Q: What does r2SCAN+rVV10 give for pyrite-type MgSe2 [Pa-3]?
A: The frequency of the softest optical mode at the Brillouin-zone center is 81 cm⁻¹ and the highest phonon frequency at Γ with the non-analytical term correction is 302 cm⁻¹.

Task: estimate the r2SCAN result for Sr7Al12WO24Se2 [Cm].
Answer: frequency of the softest optical mode at the Brillouin-zone center 28 cm⁻¹ and highest Γ-point phonon frequency without LO–TO splitting 972 cm⁻¹

Q: What does r2SCAN+U give for CaNdMnTiO6 [Pc]?
A: The frequency of the softest optical mode at the Brillouin-zone center is 96 cm⁻¹.

Q: What does r2SCAN give for AlB2-type YB2 [P6/mmm]?
A: The frequency of the softest optical mode at the Brillouin-zone center is 351 cm⁻¹ and the highest Γ-point phonon frequency without LO–TO splitting is 601 cm⁻¹.

Task: estimate the r2SCAN result for Ti5P3 [Pnma].
Answer: frequency of the softest optical mode at the Brillouin-zone center 93 cm⁻¹ and highest Γ-point phonon frequency without LO–TO splitting 453 cm⁻¹

Task: estimate the r2SCAN result for La3VO6 [Cmc2_1].
Answer: frequency of the softest optical mode at the Brillouin-zone center 64 cm⁻¹

Q: What does r2SCAN+U give for orthorhombic CaVO3?
A: The frequency of the softest optical mode at the Brillouin-zone center is 119 cm⁻¹.

Task: estimate the r2SCAN+rVV10 result for Pt5B2 [C2/c].
Answer: frequency of the softest optical mode at the Brillouin-zone center 53 cm⁻¹ and highest Γ-point phonon frequency without LO–TO splitting 623 cm⁻¹

Task: estimate the r2SCAN+rVV10 result for MgHgZn2Se4 [I-42m].
Answer: frequency of the softest optical mode at the Brillouin-zone center 41 cm⁻¹ and highest phonon frequency at Γ with the non-analytical term correction 329 cm⁻¹

Task: estimate the r2SCAN+rVV10 result for Ba3AsP2 [P-62m].
Answer: frequency of the softest optical mode at the Brillouin-zone center 61 cm⁻¹ and highest phonon frequency at Γ with the non-analytical term correction 362 cm⁻¹

Task: estimate the r2SCAN result for Zr3Al3C5 [P6_3/mmc].
Answer: frequency of the softest optical mode at the Brillouin-zone center 60 cm⁻¹ and highest Γ-point phonon frequency without LO–TO splitting 790 cm⁻¹

Q: What does r2SCAN give for Hf12TiN7 [R-3]?
A: The frequency of the softest optical mode at the Brillouin-zone center is 92 cm⁻¹ and the highest Γ-point phonon frequency without LO–TO splitting is 584 cm⁻¹.

Q: What does r2SCAN+rVV10 give for Sn3O4 [P21/c]?
A: The frequency of the softest optical mode at the Brillouin-zone center is 77 cm⁻¹, the highest phonon frequency at Γ with the non-analytical term correction is 722 cm⁻¹ and the static dielectric constant perpendicular to the layers is 10.65.

Q: What does r2SCAN give for Bi3FeO6 [Cmc2_1]?
A: The frequency of the softest optical mode at the Brillouin-zone center is -93 cm⁻¹.